DFT results

CoSc3O6 (R-3), (21-31) face, NSP calculation / DFT-r2SCAN / specific surface energy: 1.58 J/m²
Na7O2(PO4) (P21), (012) face / DFT-r2SCAN / specific surface energy: 0.58 J/m²
RbAg7Al7MoF32 (P1), (22-1) face / DFT-r2SCAN / specific surface energy: 0.52 J/m²
BaIrTe3 (Pnma), (102) face / DFT-r2SCAN / specific surface energy: 0.48 J/m²